Relaxed structures from a DFT study of F on O's site next to Y on Hf's site in HfZrO4 (Pc); polar orthorhombic phase, Hf and Zr in alternate (001) planes, on the O site with 2 Hf and 1 Zr at a mean 2.11 Å

They can include metastable forms, forms that only their symmetry keeps from distorting, and reference structures, such as a clean host or a free molecule. Many lattices were held, and may come from another functional. Learned potentials proposed many of the starting structures, and made any amorphous part.

A supercell with the defect (1 F, 23 Hf, 95 O, 1 Y and 24 Zr atoms, charge +1, net moment 1 μB), relaxed in HSE06:
144
Lattice="-5.2731 -10.1022 5.0861 -5.25 5.0511 -10.1482 5.2808 -5.0511 -10.1641" pbc="T T T"
Zr -0.092 -1.116 -17.875
O -1.44 -4.916 -16.521
O -1.407 0.141 -16.496
F -0.702 -2.114 -16.005
Hf -2.43 -6.239 -15.211
Y 0.212 -3.959 -15.228
Hf -2.524 -1.11 -15.203
O -3.813 -5.229 -13.965
O -1.227 0.217 -13.975
O -1.222 -4.942 -13.883
O -3.822 -0.176 -13.947
O -1.77 -2.237 -13.522
O -4.546 -7.92 -13.438
O -1.909 -7.272 -13.43
O -4.484 -2.842 -13.442
O 0.909 -2.743 -13.345
Zr -2.772 -8.912 -12.683
Zr -0.144 -6.272 -12.653
Zr -5.4 -6.23 -12.682
Zr -2.745 -3.885 -12.687
Zr -0.187 -1.061 -12.653
Zr -2.793 1.228 -12.671
Zr 2.541 -3.977 -12.615
O -4.064 -10.276 -11.423
O -1.41 -9.918 -11.416
O -4.018 -5.23 -11.411
O 1.231 -5.242 -11.379
O -1.392 -4.869 -11.373
O 3.888 -4.909 -11.385
O -4.031 -0.176 -11.413
O -1.407 0.195 -11.408
O -3.352 -7.905 -10.871
O -0.722 -7.265 -10.859
O -5.985 -7.249 -10.877
O -3.335 -2.845 -10.89
O -5.976 -2.202 -10.868
O -0.706 -2.196 -10.906
O -3.353 2.21 -10.878
O 1.948 -2.895 -10.805
Hf -2.472 -11.274 -10.188
Hf -5.082 -8.905 -10.149
Hf 0.183 -8.945 -10.145
Hf 2.812 -6.26 -10.119
Hf -2.441 -6.226 -10.133
Hf -5.064 -3.875 -10.145
Hf 0.19 -3.863 -10.124
Hf -2.448 -1.182 -10.134
Hf -5.079 1.164 -10.141
O -3.858 -10.274 -8.894
O -1.204 -9.959 -8.885
O -3.818 -5.228 -8.883
O 1.447 -5.236 -8.861
O -6.449 -4.868 -8.892
O -1.187 -4.879 -8.867
O 4.081 -4.846 -8.91
O -3.828 -0.166 -8.906
O -6.462 0.178 -8.886
O -1.18 0.17 -8.892
O -2.077 -12.331 -8.373
O 0.71 -7.932 -8.352
O -1.917 -2.184 -8.355
O -4.564 -7.923 -8.345
O -7.195 -7.206 -8.333
O -1.922 -7.241 -8.34
O 3.364 -7.221 -8.323
O -4.548 -2.872 -8.344
O 0.707 -2.869 -8.327
O -7.198 -2.189 -8.348
O -4.567 2.187 -8.344
Zr -0.143 -11.256 -7.588
Zr -2.786 -8.917 -7.603
Zr 2.478 -8.93 -7.631
Zr -5.41 -6.223 -7.608
Zr -0.15 -6.241 -7.605
Zr -8.05 -3.87 -7.606
Zr -2.778 -3.866 -7.591
Zr 2.481 -3.85 -7.604
Zr -5.414 -1.196 -7.604
Zr -0.142 -1.171 -7.607
Zr -2.776 1.18 -7.611
O -3.942 -0.291 -6.378
O -4.043 -10.273 -6.311
O 1.199 -10.263 -6.341
O -1.421 -9.927 -6.334
O -9.299 -5.224 -6.322
O -4.041 -5.24 -6.328
O 1.206 -5.224 -6.315
O -6.67 -4.859 -6.335
O -1.407 -4.874 -6.324
O -1.376 0.203 -6.32
O -3.337 2.255 -5.896
O -0.738 -12.309 -5.829
O -3.345 -7.904 -5.79
O 1.971 -7.889 -5.805
O -5.982 -7.248 -5.799
O -0.703 -7.25 -5.794
O -3.327 -2.894 -5.756
O 1.918 -2.864 -5.783
O -8.621 -2.84 -5.801
O -5.967 -2.194 -5.776
O -0.721 -2.191 -5.801
Hf 0.196 -13.955 -5.092
Hf -2.456 -11.286 -5.057
Hf 0.192 -8.912 -5.06
Hf -7.692 -6.228 -5.071
Hf -2.446 -6.227 -5.063
Hf -5.075 -3.879 -5.057
Hf 0.158 -3.861 -5.072
Hf -2.441 -1.186 -5.069
Hf -5.071 -8.901 -5.037
O -3.821 -10.278 -3.798
O -1.18 -9.92 -3.814
O -9.096 -5.231 -3.814
O -3.827 -5.248 -3.801
O -6.462 -4.883 -3.806
O -1.193 -4.88 -3.805
O -1.188 0.164 -3.788
O -3.799 -0.225 -3.738
O -1.926 -12.27 -3.257
O -4.553 -7.923 -3.252
O -7.176 -7.242 -3.289
O -1.91 -7.245 -3.271
O 0.7 -2.874 -3.274
O -1.915 -2.197 -3.253
O -4.565 -2.896 -3.246
Zr -2.778 -8.921 -2.516
Zr -5.424 -6.237 -2.518
Zr -0.16 -6.241 -2.517
Zr -2.787 -3.874 -2.528
Zr -0.146 -1.2 -2.514
O -1.4 -9.918 -1.258
O -1.417 -4.877 -1.254
O -4.033 -10.292 -1.246
O -4.051 -5.237 -1.244
O -3.362 -7.913 -0.706
O -5.991 -7.231 -0.683
O -3.364 -2.867 -0.698
O -0.728 -2.203 -0.693
Hf -2.459 -11.268 0.007
Hf -5.096 -8.925 0.013
Hf -2.46 -6.234 0.009
O -3.838 -10.271 1.271
O -3.847 -5.245 1.273
O -4.634 -7.917 1.83
